First-principles data

[binary-encounter-Bethe (BEB) theory on G0W0 levels//ωB97X-D3(BJ)] gaseous MoCpH(CO)3, name: tricarbonyl(cyclopentadienyl)hydridomolybdenum (remark: not checked against measurements): electron-impact ionisation rate coefficient for Maxwellian electrons at kT = 2 eV = 1.1e-15 m³/s, electron-impact ionisation rate coefficient for Maxwellian electrons at kT = 3 eV = 7e-15 m³/s, electron-impact ionisation rate coefficient for Maxwellian electrons at kT = 5 eV = 3.9e-14 m³/s, electron-impact ionisation rate coefficient for Maxwellian electrons at kT = 10 eV = 1.9e-13 m³/s
[optB88-vdW//rev-vdW-DF2] reaction Si2Cl6* → 2 SiCl3* on Si-terminated tetragonal MoSi2(112) precovered with 3.2 PF3 per nm², supercell area of 1.24 nm² (remark: the same calculation in rev-vdW-DF2 missed its lab check on clean surfaces' barriers; an adsorbed state may be short-lived; a lower path may have been missed; only an estimate, as no saddle converged): barrier height from the adsorbed reactant to the transition state = 0.48 eV
[r2SCAN+rVV10] rock salt GaN with Mg on 18.8% of the cation sites and compensating vacancies on 6.25% of the N sites, stress-free, one quasi-random Ga39Mg9N45 cell: effective CN of Ga = 5.1, mean bond length around Ga = 2.065 Å, effective CN of Mg = 5.9, mean bond length around Mg = 2.203 Å, effective CN of N = 5.4, mean bond length around N = 2.084 Å
[PBEsol on r2SCAN+rVV10 geometries] short-circuited RuAl(110)/Hf0.5Zr0.5O2(001)/RuAl(110) capacitor with a ferroelectric Pca2_1 film, 8 cation planes thick, ordered alloy, CsCl-type RuAl strained to fit the film, abrupt single-domain model, polarization counted from cubic fluorite, with 1/2 O added and 1/2 H added for each outermost cation at its top interface, polarized toward the top interface (remark: not checked against measurements): top-contact Schottky barrier for electrons minus that of the stoichiometric contact = 0.19 eV
[rev-vdW-DF2 on r2SCAN+rVV10 geometries] ZnSnO3 glass, reaction Sn-O + NH3 → Sn-NH2 + H-O of one molecule with one Sn-O bond, attack at the Sn of one SnO6 unit, on a typical 2.03 Å bond whose leaving O is linked to 1 Zn and 2 Sn at 106° and 128° to it (remark: the same calculation in r2SCAN+rVV10 missed its lab check on reaction energies; a learned potential made the glass; other bonds change too; the search is unsure in glasses with a metal; the energy may include a settling of the glass): net reaction energy E_rxn (reference: molecule in vacuum and empty glass matrix, negative values favorable) = 2.13 eV
[LAK on r2SCAN geometries] In-Zn-O in the amorphous phase (In:Zn at. ratio 2:1), metal with a share of the trapped electrons at interstitial H (charge -1; with two electrons trapped on metals) (remark: such values missed their lab check, which had only other elements; a learned potential made the glass; most sites may ionize in a larger cell; some sites aren't minima in HSE06; most sites include a lasting rearrangement of the glass; most sites are probably less stable than at charge +1): 49-site mean of the magnitude of C_Q = eQV_zz/h for In-115 where the atom in question is In = 235 MHz, smallest ¹¹⁵In NMR quadrupolar coupling magnitude C_Q among 49 sites where the atom in question is indium = 92 MHz, unsigned quadrupolar coupling C_Q of the ¹¹⁵In nucleus, greatest value among 49 sites where the species is In = 451 MHz, 1σ spread in the magnitude of C_Q(¹¹⁵In) across 49 In sites = 91 MHz, site-averaged magnitude of C_Q for ¹¹⁵In coordinated to 3 O (10 sites) = 276 MHz, site-averaged magnitude of C_Q for ¹¹⁵In coordinated to 4 O (32 sites) = 236 MHz
[optB88-vdW//rev-vdW-DF2] CH2 on CH3/Mo(321) at a precoverage of 7.2 CH3/nm², supercell area of 1.11 nm² (remark: the same calculation in rev-vdW-DF2 missed its lab check on clean surfaces; the search may have missed a lower arrangement of the layer): energy of formation from CH4(g) and H2(g) = 0.39 eV, change in adsorption energy relative to the clean surface (positive = weaker binding) = 0.00 eV
[harmonic transition-state theory on r2SCAN+rVV10//rev-vdW-DF2] the reaction H2O* → OH* + H* on Rh(111) precovered with 2.5 Me-amd per nm², 1.57 nm² cell, Me-amd: N,N'-dimethylacetamidinate (remark: the same calculation in rev-vdW-DF2 missed its lab check on clean surfaces' barriers; the slab's lower magnetic state isn't used): log10(k_1/s⁻¹), forward step, T = 200 °C = 4.2, log10(k_1/s⁻¹), forward step, T = 300 °C = 5.3, log10(k_1/s⁻¹), forward step, T = 400 °C = 6.2, log10 k_b (s⁻¹ per site, unit coverages) at 300 °C = 5.0
[r2SCAN + transition-state theory with a kT/h prefactor] germanium dangling bond with two Ge neighbors and one O neighbor, near the interface between Ge(001) and Al2O3, 0.3 Å into the Ge from interface 2, the lower (001) face of Ge against Al2O3, total charge 0, reaction: Ge-H + H2O → Ge-OH + H2 (remark: one path at one site in one model; not checked against measurements): log10 of the zero-point-energy-corrected forward reaction frequency in Hz (s⁻¹) at 125 °C = -6.2, log10 of the zero-point-energy-corrected forward reaction frequency in Hz (s⁻¹) at 400 °C = 1.8, log10 of the reverse-reaction rate per second with zero-point vibrational energy correction, 125 °C = 4.2, log10 of the reverse-reaction rate per second with zero-point vibrational energy correction, 400 °C = 8.0
[r2SCAN+rVV10] wz-GaN:Li,Ta with 4.17% Li and 4.17% Ta as percentages of all cation sites, 0 GPa, Ga44Li2Ta2N48 quasirandom supercell, single configuration: average Z*_Born(N) for directions perpendicular to c = -2.63 e, average Born effective charge of N along the c axis = -2.79 e
[transition-state theory on HSE06-D3(BJ)//r2SCAN+rVV10 with a CCSD(T) cluster correction] α-cristobalite SiO2(101) with 4.9 single silanols per nm², etch step (*O)3SiF + HF(g) → (*O)2SiF2 + *OH (HF breaking the Si-O back bond; biaxially strained by -4%), 1.50 nm² cell (remark: r2SCAN+rVV10 missed its lab check on barriers): base-10 logarithm of the reaction rate in s⁻¹ per unoccupied site, starting from the gaseous reactant at 1 Torr and 25 °C = -17.9, base-10 logarithm of the reaction rate in s⁻¹ per unoccupied site, starting from the gaseous reactant at 1 Torr and 250 °C = -9.2, base-10 logarithm of the reaction rate in s⁻¹ per unoccupied site, starting from the gaseous reactant at 1 Torr and 600 °C = -4.5, log10 of the rate constant in s⁻¹ for reaction from the adsorbed state at 25 °C = -17.9, log10 of the rate constant in s⁻¹ for reaction from the adsorbed state at 250 °C = -4.9, log10 of the rate constant in s⁻¹ for reaction from the adsorbed state at 600 °C = 2.0
[DFT-r2SCAN] InGaZnO4 in the amorphous phase, Zn atom (neighbours O at 1.92, 2.00, 2.01 and 2.02 Å; nearest metal Zn at 2.92 Å; 3.98 Å from the defect) at an O vacancy with one H 2.9 Å away (charge 0; as H on metal; the missing O was bonded to 3 In and 1 Ga; the metals nearest to the vacant site are In at 1.8 Å, In at 2.2 Å, Ga at 2.2 Å, In at 3.4 Å and In at 3.6 Å) (remark: a learned potential made the glass; it may ionize in a larger cell; this form is never the stable one in HSE06): s contribution to the local spin moment in the PAW sphere = 0.004 electrons, atomic p spin population (PAW sphere) = 0.002 electrons, d-orbital spin population in the atom's PAW sphere = 0.001 electrons
[HSE06 (relaxed in HSE06)] H_i in a-In-Ga-Sn-O (In:Ga:Sn = 4:1:1), mean value over the sites (remark: a learned potential made the glass; not checked against measurements; some of its traps are shallow in r2SCAN, and may ionise in a larger cell): relative energy of OH beside two trapped electrons with respect to the hydride (q = -1) = -0.64 eV
[r2SCAN+rVV10//rev-vdW-DF2] chd adsorbed on Ir(111) precovered with 2.5 Me-amd per nm², 1.61 nm² cell, Me-amd: N,N'-dimethylacetamidinate, chd: 1,3-cyclohexadiene (remark: the same calculation in rev-vdW-DF2 missed its lab check on clean surfaces): adsorption energy (negative values indicate binding) = -2.09 eV
[LAK on r2SCAN geometries] Ga-Zn-O in the amorphous phase (Ga:Zn at. ratio 2:1), Ga atom (neighbours O at 1.81, 1.82 and 1.86 Å; H at 1.67 Å; nearest metal Ga at 3.12 Å; 1.67 Å from the defect) at an O vacancy holding two H (charge 0; as two H on metals; the missing O was bonded to 3 Ga; nearest metals Ga at 1.8 Å, Ga at 2.1 Å, Ga at 2.2 Å, Zn at 3.4 Å and Ga at 3.5 Å) (remark: such values missed their lab check; a learned potential made the glass): NQCC C_Q for Ga-71 = 20.8 MHz, EFG asymmetry parameter η = 0.34
[DFT-HSE06] HfZrO4 (Pc), W on Hf's site next to interstitial H, polar orthorhombic phase, Hf and Zr in alternate (001) planes, charge +1, spin 1, about C1 symmetry, nucleus: W with 7 O at 2.03 to 2.21 Å and 1 H at 2.41 Å, part of the defect and with the most spin (remark: transition-metal guests' couplings missed their lab check; the orbital term is left out, and may be large; the isotropic part lacks core polarization; in a test radical the isotropic part was over 25% off the all-electron value): b(¹⁸³W) (hyperfine tensor with A∥ = a + 2b) = 9.68 MHz